Simulation summary

We ran PBEsol+DMFT on the (0001) face of Ta<sub>2</sub>W<sub>3</sub>Mo<sub>2</sub> (#166) (film thickness 12.9 Å) and found that its largest lasting magnetic moment of any d shell in the paramagnetic regime is 0.095 Bohr magnetons, its largest instantaneous d-electron local moment is 1.755 Bohr magnetons and its quasiparticle mass renormalization is 1.027. When Mg<sub>10</sub>NiRh<sub>11</sub>P<sub>2</sub> (#8) is calculated with PBEsol+DMFT, the largest lasting magnetic moment of any d shell in the paramagnetic regime is 0.108 Bohr magnetons and the largest instantaneous d-electron local moment is 1.075 Bohr magnetons. When the (11-20) face of IrRhCoNi (#160) (film thickness 3.9 Å) is calculated with PBEsol+DMFT, the largest lasting magnetic moment of any d shell in the paramagnetic regime is 1.367 Bohr magnetons, the largest instantaneous d-electron local moment is 1.812 Bohr magnetons and the quasiparticle mass renormalization is 2.810. We ran PBEsol+DMFT on TiNbAl<sub>2</sub> (#123) and found that its largest lasting magnetic moment of any d shell in the paramagnetic regime is 0.143 Bohr magnetons and its largest instantaneous d-electron local moment is 1.717 Bohr magnetons. We ran PBEsol+DMFT on ZrTiSn (I4/mmm) and found that its largest lasting magnetic moment of any d shell in the paramagnetic regime is 0.508 Bohr magnetons, its largest instantaneous d-electron local moment is 1.713 Bohr magnetons and its quasiparticle mass renormalization is 1.412. We ran PBEsol+DMFT on the (110) face of TiCrMnAl (#216) (film thickness 6.3 Å) and found that its largest lasting magnetic moment of any d shell in the paramagnetic regime is 3.435 Bohr magnetons and its largest instantaneous d-electron local moment is 3.705 Bohr magnetons. When Cu<sub>2</sub>C<sub>3</sub>S<sub>3</sub> (#2) is calculated with PBEsol+DMFT, the largest lasting magnetic moment of any d shell in the paramagnetic regime is 0.030 Bohr magnetons and the largest instantaneous d-electron local moment is 0.464 Bohr magnetons. We ran PBEsol+DMFT on a Co dopant on an Al site (6-fold site) in Pt<sub>2</sub>Al<sub>3</sub> (#164) (on 1 of 18 sublattice sites) and found that its largest lasting magnetic moment of any d shell in the paramagnetic regime is 1.973 Bohr magnetons and its largest instantaneous d-electron local moment is 2.096 Bohr magnetons. We ran PBEsol+DMFT on Hf<sub>3</sub>VS<sub>8</sub> (#10) and found that its largest lasting magnetic moment of any d shell in the paramagnetic regime is 1.041 Bohr magnetons and its largest instantaneous d-electron local moment is 1.907 Bohr magnetons. When Ti<sub>6</sub>CuTe<sub>2</sub> (#189) is calculated with PBEsol+DMFT, the largest lasting magnetic moment of any d shell in the paramagnetic regime is 0.184 Bohr magnetons, the largest instantaneous d-electron local moment is 1.686 Bohr magnetons and the quasiparticle mass renormalization is 1.244. When the (010) face of HfNb<sub>11</sub> (#65) (film thickness 13.9 Å) is calculated with PBEsol+DMFT, the largest lasting magnetic moment of any d shell in the paramagnetic regime is 0.196 Bohr magnetons, the largest instantaneous d-electron local moment is 1.798 Bohr magnetons and the quasiparticle mass renormalization is 1.131. When a (001) film of Ni2PtF8 (about 8 Å thick (on the ordered crystal's own axes)) is calculated with PBEsol+DMFT (remark: not the ground state), the largest lasting magnetic moment of any d shell in the paramagnetic regime is 1.927 Bohr magnetons and the largest instantaneous d-electron local moment is 1.948 Bohr magnetons.